Simulation summary

Calculations on SnZnAuTi (No. 47) with SG4 yield an enthalpy of formation of -0.36 eV atom⁻¹.
Calculations on InYH6 (No. 166) with RPA@r2SCAN yield an enthalpy of formation of 0.17 eV atom⁻¹.
With AM05, we obtain for Ba3SrTaNbO9 (P3m1) an enthalpy of formation of -3.08 eV atom⁻¹.
Calculations on GaPt2Mg (No. 139) with DFT-HSE06 (remark: doubtful: it includes the strain energy of another functional's geometry) yield an enthalpy of formation of -0.91 eV atom⁻¹.
With DFT-r2SCAN, we obtain for ZnCu2Sc3 (No. 123) an enthalpy of formation of -0.33 eV atom⁻¹.
With HSE06+D3(BJ), we obtain for ZnPS3 (No. 12) an enthalpy of formation of -0.63 eV atom⁻¹.
With r2SCAN-L, we obtain for CoV2C (No. 160) an enthalpy of formation of -0.30 eV atom⁻¹.
With optB88-vdW, we obtain for V5Pt (Cmmm) an enthalpy of formation of -0.30 eV atom⁻¹.
Calculations on MoV2N (C2/m) with DFT-HSE06 (remark: doubtful: it includes the strain energy of another functional's geometry) yield an enthalpy of formation of -0.66 eV atom⁻¹.
Calculations on InAl4BAs6 (P3m1) with LDA+SOC (remark: doubtful: it includes the strain energy of another functional's geometry) yield an enthalpy of formation of -0.20 eV atom⁻¹.
Calculations on B4N3P (No. 8) with PBEsol+D3 (remark: doubtful: it includes the strain energy of another functional's geometry) yield an enthalpy of formation of -0.74 eV atom⁻¹.
With DFT-r2SCAN, we obtain for Ga2Se5 (No. 87) an enthalpy of formation of -0.46 eV atom⁻¹.
With RPA@r2SCAN, we obtain for NiIr2Ta (No. 123) an enthalpy of formation of -0.56 eV atom⁻¹.
With DFT-HSE06, we obtain for Rh3MgB (No. 38) an enthalpy of formation of -0.50 eV atom⁻¹.
Calculations on SnInCu (No. 166) with DFT-r2SCAN yield an enthalpy of formation of -0.01 eV atom⁻¹.
Calculations on InCdSr (No. 12) with vdW-DF-cx yield an enthalpy of formation of -0.49 eV atom⁻¹.